Calculated properties

antipolar orthorhombic (Pbca) Hf0.5Zr0.5O2 with La on 6.25% of the cation sites and compensating vacancies on 1.56% of the O sites, clamped to the polar phase's (001) plane at -3% biaxial strain, in its own lowest orientation, one quasi-random Hf15Zr15La2O63 cell
functional: HSE06 on r2SCAN+rVV10 geometries
remark: not checked against measurements
highest filled level relative to the polar Pca21 film's (aligned at the anions): -0.09 eV
lowest empty level relative to the polar Pca21 film's (aligned at the anions): -0.20 eV

antipolar Pbca-ZrO<sub>2</sub> with 6.25% of the host cations replaced by cerium, epitaxially strained to the (001) plane of the polar phase at -3% biaxial strain, in its own lowest-energy orientation, single Zr<sub>30</sub>Ce<sub>2</sub>O<sub>64</sub> SQS
functional: HSE06 on r2SCAN+rVV10 geometries
remark: not checked against measurements
highest filled level relative to the polar Pca21 film's (aligned at the anions): -0.19 eV
lowest empty level relative to the polar Pca21 film's (aligned at the anions): -0.13 eV

antipolar orthorhombic (Pbca) ZrO2 with Mg on 3.12% of the cation sites and compensating vacancies on 1.56% of the O sites, clamped to the polar phase's (111) plane at 0% biaxial strain, in its own lowest orientation, one quasi-random Zr31MgO63 cell
functional: HSE06 on r2SCAN+rVV10 geometries
remark: not checked against measurements
highest filled level relative to the polar Pca21 film's (aligned at the anions): -0.10 eV
lowest empty level relative to the polar Pca21 film's (aligned at the anions): -0.04 eV

monoclinic (P21/c) Hf0.5Zr0.5O2 with Ge on 6.25% of the cation sites, clamped to the polar phase's (111) plane at +2% biaxial strain, in its own lowest orientation, one quasi-random Hf15Zr15Ge2O64 cell
functional: HSE06 on r2SCAN+rVV10 geometries
remark: not checked against measurements
highest filled level relative to the polar Pca21 film's (aligned at the anions): 0.09 eV
lowest empty level relative to the polar Pca21 film's (aligned at the anions): -0.25 eV

Pbcn-phase HfO<sub>2</sub> with Mg substituting 3.12% of the cations, compensated by O vacancies at 1.56% of O sites, epitaxially strained to the (001) plane of the polar phase at -2% biaxial strain, in its own lowest-energy orientation, single Hf<sub>31</sub>MgO<sub>63</sub> SQS
functional: HSE06 on r2SCAN+rVV10 geometries
remark: not checked against measurements
highest filled level relative to the polar Pca21 film's (aligned at the anions): -0.35 eV
lowest empty level relative to the polar Pca21 film's (aligned at the anions): -0.22 eV